| Compound | System | Functional | min. d(N–Co), adsorbate N to surface Co [Å] |
|---|---|---|---|
| N atom adsorbed on the clean Co(0001) surface | coverage of 1.19 × 10¹⁴ cm⁻² | r2SCAN+rVV10 | 1.78 |